Calculated properties

vacant O site near the boundary between non-crystalline Al2O3 and non-crystalline SiO2, 0.5 Å from interface 2 on the amorphous Al2O3 side, bonded to 3 Al atoms, E_F at the valence-band top of amorphous Al2O3, relative to molecular O2 by HSE06 (remark: one site in one model; includes a wider rearrangement of the stack; not converged with the cell's size; not checked against measurements) => formation energy for a defect charge of +1 2.86 eV